Simulation summary

| compound | system | theory | remark | average initial-state O 1s core-level binding energy shift relative to the same atoms in the defect-free structure [eV] |
|---|---|---|---|---|
| non-crystalline Ga₂O₃ | 12 O atoms (those within 4 Å of the defect) at an O vacancy (charge 0; the missing O was bonded to 3 Ga; nearest metals Ga at 1.6 Å, Ga at 1.6 Å, Ga at 2.7 Å, Ga at 3.1 Å and Ga at 3.6 Å) | DFT (r2SCAN) | not checked against measurements; a learned potential made the glass | -0.14 |
| amorphous In-Ga-Zn oxide (In:Ga:Zn = 1:2:1) | 13 O atoms (those within 4 Å of the defect) at an O vacancy holding one H (charge +1; as H on metal; the missing O was bonded to 1 In, 1 Ga and 1 Zn; nearest metals Ga at 1.8 Å, Zn at 2.3 Å, In at 2.6 Å, Ga at 3.2 Å and Zn at 3.3 Å) | DFT (r2SCAN) | not checked against measurements; a learned potential made the glass; without the cell's charged background, about 0.2 eV higher per unit of positive charge | 0.07 |